Simulation summary

BEEF-vdW on rev-vdW-DF2 geometries run on bare Ru(0001), ordered monolayer of the carboxylic acid C11H5F17O2 (R-COOH → RCOO* + ½ H2, R = 1H,1H,2H,2H-perfluorodecyl), 3.17 molecules per nm², 2 per cell (remark: this kind of calculation missed its lab check; such changes were mostly too negative) finished: ΔΦ = 0.10 eV
r2SCAN+rVV10 on rev-vdW-DF2 geometries run on (1̄11) face of bare monoclinic HfO₂, ordered monolayer of the alcohol C12H26O (R-OH → RO* + H*, R = dodecyl, H* on a surface anion), 2.29 molecules per nm², 1 per cell (remark: this kind of calculation missed its lab check; such changes were mostly too negative) finished: ΔΦ (vacuum level shift, no band bending) = -0.60 eV
optB88-vdW on rev-vdW-DF2 geometries run on clean α-Al₂O₃(0001) surface, ordered monolayer of the carboxylic acid C3H6O2 (R-COOH → RCOO* + H*, R = ethyl, H* on a surface anion), 3.41 molecules per nm², 2 per cell (remark: this kind of calculation missed its lab check; such changes were mostly too negative; a surface atom has sunk, which raises the work function, and another form may be as low) finished: ΔΦ (vacuum level shift, no band bending) = 0.36 eV
BEEF-vdW on rev-vdW-DF2 geometries run on bare wurtzite ZnO(10-10), ordered monolayer of the thiol C18H38S (R-SH → RS* + H*, R = octadecyl, H* on a surface anion), 2.98 molecules per nm², 1 per cell (remark: this kind of calculation missed its lab check; such changes were mostly too negative) finished: ΔΦ (vacuum level shift, no band bending) = -1.09 eV
r2SCAN+rVV10 on rev-vdW-DF2 geometries run on pristine anatase TiO₂(101), ordered monolayer of the carboxylic acid C13H26O2 (R-COOH → RCOO* + H*, R = dodecyl, H* on a surface anion), 2.58 molecules per nm², 1 per cell (remark: this kind of calculation missed its lab check; such changes were mostly too negative) finished: ΔΦ (vacuum level shift, no band bending) = -1.13 eV
optB88-vdW on rev-vdW-DF2 geometries run on Co(0001) (clean surface), ordered monolayer of the amine C6H7N (R-NH2 → RNH2*, R = phenyl), 3.81 molecules per nm², 2 per cell (remark: this kind of calculation missed its lab check; such changes were mostly too negative; noisy by about 0.05 eV) finished: ΔΦ = -2.10 eV
BEEF-vdW on rev-vdW-DF2 geometries run on (001) face of bare monoclinic WO₃, ordered monolayer of the carboxylic acid C5H10O2 (R-COOH → RCOO* + H*, R = butyl, H* on a surface anion), 1.84 molecules per nm², 1 per cell (remark: this kind of calculation missed its lab check; such changes were mostly too negative; protons moved, so the layer isn't quite the equation's product) finished: ΔΦ (vacuum level shift, no band bending) = -1.40 eV
optB88-vdW on rev-vdW-DF2 geometries run on (1̄11) face of bare monoclinic ZrO₂, ordered monolayer of the thiol C8H18S (R-SH → RS* + H*, R = octyl, H* on a surface anion), 2.25 molecules per nm², 1 per cell (remark: this kind of calculation missed its lab check; such changes were mostly too negative) finished: ΔΦ (vacuum level shift, no band bending) = -0.75 eV
r2SCAN+rVV10 on rev-vdW-DF2 geometries run on Cu(111) (clean surface), ordered monolayer of the sulfonic acid C4H10O3S (R-SO3H → RSO3* + ½ H2, R = butyl), 4.55 molecules per nm², 1 per cell (remark: this kind of calculation missed its lab check; such changes were mostly too negative) finished: ΔΦ = -0.18 eV
r2SCAN+rVV10 on rev-vdW-DF2 geometries run on Si(100)-(2×1):H with one H per dimer Si, ordered monolayer of the alkyne C10H18 (Si-H* + R-C≡CH → Si-CH=CHR*, R = octyl), 3.38 molecules per nm², 2 per cell (remark: this kind of calculation missed its lab check; such changes were mostly too negative) finished: ΔΦ (vacuum level shift, no band bending) = -0.93 eV
BEEF-vdW on rev-vdW-DF2 geometries run on Mo(110) (clean surface), ordered monolayer of the thiol C18H38S (R-SH → RS* + ½ H2, R = octadecyl), 4.77 molecules per nm², 1 per cell (remark: this kind of calculation missed its lab check; such changes were mostly too negative) finished: ΔΦ = -1.79 eV
optB88-vdW on rev-vdW-DF2 geometries run on α-quartz SiO₂(0001) surface with a geminal silanol density of 9.7 nm⁻², ordered monolayer of the silanetriol C11H24O3Si (O-H* + R-Si(OH)3 → O-Si(OH)2R* + H2O, R = undec-10-enyl), 4.87 molecules per nm², 1 per cell (remark: this kind of calculation missed its lab check; such changes were mostly too negative; the silanes aren't cross-linked; includes a rearrangement of the surface) finished: ΔΦ (vacuum level shift, no band bending) = -1.02 eV